Simulation summary

formula	symmetry	theory	ΔHf [eV per atom]
GdNb3Te6	#8	r2SCAN meta-GGA	-0.77